TiN on 2.8 nm HfO2 and 0.7 nm SiO2, oxygen plane with 3 vacant, contact plane with 4 vacant, second plane with 4 C by PBEsol rigid separation => work of separation 9.50 J/m²
type-B NiSi2/Si interface at a doping concentration of 2.5 × 10²⁰ cm⁻³ by PBEsol => work of separation 2.64 J/m², Fermi level's depth in the slab's own bands 0.00 eV
CoSi2-contacted silicon with the Pt-first A-type interface and 1/3 Sb occupancy of plane 0 at a doping level of 3×10²⁰/cm³ by LDA => work of separation 2.62 J/m², Fermi level's depth in the slab's own bands 0.00 eV, log10 of the n-type contact resistivity -9.15 Ω cm², log10 of the p-type contact resistivity -8.97 Ω cm²
NbC/HfO2/SiO2 (t_HfO2 = 2.5 nm, t_SiO2 = 0.7 nm, O plane with 3 N, contact plane with 4 Ga) by PBE => work of separation 4.25 J/m²
NbN/HfO2/SiO2 structure (t_HfO2 = 1.8 nm, t_SiO2 = 1 nm) whose cap, oxygen and second planes respectively contain 1 Mg, 2 N and 2 vacancies by PBEsol => work of separation 5.33 J/m²
Cu Σ5(210) grain boundary co-doped with B and Nb by PBE => work of separation 3.09 J/m², segregation energy -1.60 eV per solute, boundary expansion 0.945 Å
ZrN/HfO2 (1.8 nm)/SiO2 (0.7 nm) stack with 2 Zr in the cap plane, 3 vacancies in the oxygen plane and 4 vacancies in the contact plane by PBE => work of separation 8.71 J/m²
IrSi2 on Si, type A, doped to 3 × 10²⁰ cm⁻³ by PBE => work of separation 2.16 J/m²
MoC electrode on the HfO2/SiO2 bilayer (2.2 nm/1 nm) with 2 hafnium and 2 tantalum atoms at the contact plane and 2 yttrium atom(s) at the cap plane by PBE => work of separation 5.35 J/m²
(110) GaP substrate covered with 2 atomic planes of AlP followed by Ti by PBEsol => work of separation 2.31 J/m²
TiC gate on 1.8-nm-thick HfO2 and 0.4-nm-thick SiO2 with 1 aluminum atom(s) in the capping plane, 2 nitrogen atom(s) in the oxygen plane and 4 aluminum atom(s) in the contact plane by PBE => work of separation 6.04 J/m²
Au Σ5(310) grain boundary co-doped with Ge and Y by PBE => work of separation 1.56 J/m², segregation energy -0.521 eV per solute, boundary expansion 1.77 Å